## HgIn$_{2}$SnP$_{4}$ (space group No. 82)
GGA-PBEsol results
elastic shear modulus: 31 GPa
Young's modulus (Y): 81 GPa

## Sm$_{2}$Ge$_{2}$O$_{7}$ (samarium pyrogermanate) (space group No. 62)
r²SCAN results
elastic shear modulus: 52 GPa
Young's modulus (Y): 132 GPa

## NaAcOTe (space group No. 129)
r2SCAN+rVV10 results
elastic shear modulus: 30 GPa
Young's modulus (Y): 75 GPa

## AcCo2Si2 (space group P4/nmm)
r²SCAN results
elastic shear modulus: 39 GPa
Young's modulus (Y): 101 GPa

## NiTe$_{3}$ (space group No. 12)
r2SCAN+rVV10 results
elastic shear modulus: 15 GPa
Young's modulus (Y): 39 GPa

## SiAs4Se8 (space group F-43m)
r2SCAN+rVV10 results
elastic shear modulus: 8 GPa
Young's modulus (Y): 23 GPa

## Ni$_{3}$Ga$_{3}$Al (space group No. 160)
r²SCAN results
elastic shear modulus: 52 GPa
Young's modulus (Y): 141 GPa

## P15S2 (space group P1)
r2SCAN+rVV10 results
elastic shear modulus: 18 GPa
Young's modulus (Y): 44 GPa

## TlSr$_{16}$Hf$_{7}$O$_{32}$ (space group No. 10)
r²SCAN results
elastic shear modulus: 54 GPa
Young's modulus (Y): 142 GPa

## ZrSn3O8 (space group P-421m)
r²SCAN results
elastic shear modulus: 97 GPa
Young's modulus (Y): 253 GPa

## Sr$_{23}$ZnZr$_{4}$O$_{32}$ (space group No. 8)
r²SCAN results
elastic shear modulus: 55 GPa
Young's modulus (Y): 137 GPa

## Zr$_{7}$As$_{8}$ (space group No. 225)
r²SCAN results
elastic shear modulus: 66 GPa
Young's modulus (Y): 164 GPa

## Hg$_{2}$CdTe$_{2}$Se (space group No. 36)
r2SCAN+rVV10 results
elastic shear modulus: 13 GPa
Young's modulus (Y): 35 GPa

## NdOsSi$_{3}$ (space group No. 107)
r²SCAN results
elastic shear modulus: 69 GPa
Young's modulus (Y): 175 GPa

## Pd$_{5}$PtSnSi$_{2}$ (space group No. 6)
r²SCAN results
elastic shear modulus: 49 GPa
Young's modulus (Y): 135 GPa

## Ta$_{2}$O$_{5}$ (tantala) (space group No. 12)
GGA-PBEsol results
elastic shear modulus: 36 GPa
Young's modulus (Y): 91 GPa
lab value: Ta2O5 (amorphous): Young's modulus = 140 GPa (500 nm thick deposited film, nanoindentation); Ta2O5 (phase not stated): shear modulus = 58 GPa (effective C44 of textured sputtered film, surface acoustic waves)

## Ta4Pt4In3Ga (space group P-43m)
r2SCAN+rVV10 results
elastic shear modulus: 76 GPa
Young's modulus (Y): 201 GPa

## rhombohedral BTO
r²SCAN results
elastic shear modulus: 52 GPa
Young's modulus (Y): 137 GPa
lab value: BaTiO3 (P4mm): Young's modulus = 105 GPa (poled ceramic); BaTiO3 (tetragonal, P4mm): shear modulus = 67 GPa (polycrystal, 293 K, isotropic average from single-crystal data)

## CsNbO$_{3}$ (cesium niobate) (space group No. 227)
r2SCAN+rVV10 results
elastic shear modulus: 92 GPa
Young's modulus (Y): 227 GPa

## NaGeP (space group P63mc)
r²SCAN results
elastic shear modulus: 31 GPa
Young's modulus (Y): 75 GPa

## Pd$_{4}$Pt$_{5}$Bi (space group No. 139)
r2SCAN+rVV10 results
elastic shear modulus: 52 GPa
Young's modulus (Y): 144 GPa

## Na3InGa2O6 (space group C2/m)
r2SCAN+rVV10 results
elastic shear modulus: 78 GPa
Young's modulus (Y): 194 GPa

## ordered Al$_{2}$PI$_{1.625}$Br$_{1.375}$ (space group No. 1)
r²SCAN results
elastic shear modulus: 13 GPa
Young's modulus (Y): 31 GPa

## AcCoC$_{2}$ (space group No. 38)
r²SCAN results
elastic shear modulus: 75 GPa
Young's modulus (Y): 190 GPa

## In$_{7}$AsP$_{6}$ (space group No. 36)
r2SCAN+rVV10 results
elastic shear modulus: 32 GPa

## WS$_{4}$ (space group No. 15)
r2SCAN+rVV10 results
elastic shear modulus: 10 GPa
Young's modulus (Y): 25 GPa

## Rb2Y2Ti3O10 (space group P21/c)
r²SCAN results
elastic shear modulus: 50 GPa
Young's modulus (Y): 128 GPa

## GeWO$_{4}$ (space group No. 9)
r²SCAN results
elastic shear modulus: 43 GPa
Young's modulus (Y): 107 GPa

## ZnSc2Ga2O7 (space group P63mc)
r²SCAN results
elastic shear modulus: 77 GPa
Young's modulus (Y): 204 GPa

## MgBeAl2Si2N6 (space group P1)
r²SCAN results
elastic shear modulus: 132 GPa
Young's modulus (Y): 326 GPa

## InGaO$_{3}$ (space group No. 161)
r²SCAN results
elastic shear modulus: 81 GPa
Young's modulus (Y): 213 GPa

## AlZr2O4(AsO4) (space group I-4)
r²SCAN results
elastic shear modulus: 93 GPa
Young's modulus (Y): 246 GPa